Calculated properties

Formula  Symmetry  Case  Theory  Remark  Result
wurtzite ZnO  P63mc, no. 186  sulfur–silver defect pair (S(O)–Ag(Zn)), charge 0, spin 1/2, about C3v symmetry, nucleus: Zn with 4 O at 1.95 to 2.01 Å, 2.95 Å from the atom with the most spin, mean of 3 alike  HSE06  -  quadrupole coupling eQVzz/h of ⁶⁷Zn -6.21 MHz; field-gradient asymmetry η 0.68; net spin on the atom (in its Voronoi cell) 0.001 electrons; net s spin on the atom (in its PAW sphere) -0.001 electrons; net d spin on the atom (in its PAW sphere) 0.002 electrons
α-GaN  -  zinc–zinc defect pair (Zn(Ga)–Zn(Ga)), charge 0, spin 1, about Cs symmetry, nucleus: Zn with 4 N at 1.99 to 2.06 Å, part of the defect, 2.06 Å from the atom with the most spin, mean of 2 alike  PBEsol on HSE06 geometries  probably depends on the cell's size  quadrupole coupling eQVzz/h of ⁶⁷Zn 17.0 MHz; net spin on the atom (in its Voronoi cell) 0.055 electrons
β-Ga2O3  C2/m  Zn on Ga's site next to interstitial Li, charge +2, spin 1, on the Ga site with 4 O at a mean 1.84 Å, about Cs symmetry, nucleus: Zn with 4 O at 1.80 to 2.08 Å, 1 Ga at 2.50 Å and 1 Li at 2.50 Å, part of the defect, 2.99 Å from the atom with the most spin  r2SCAN on HSE06 geometries  -  quadrupole coupling eQVzz/h of ⁶⁷Zn -47.3 MHz; net spin on the atom (in its Voronoi cell) -0.001 electrons
sapphire (Al2O3)  -  zinc–carbon defect pair (Zn(Al)–C(O)), charge 0, spin 1/2, about C1 symmetry, nucleus: Zn with 4 O at 1.93 to 2.11 Å, part of the defect, 2.46 Å from the atom with the most spin  DD-PBE0 on HSE06 geometries  this charge is never the stable one  quadrupole coupling eQVzz/h of ⁶⁷Zn 19.5 MHz; net spin on the atom (in its Voronoi cell) 0.032 electrons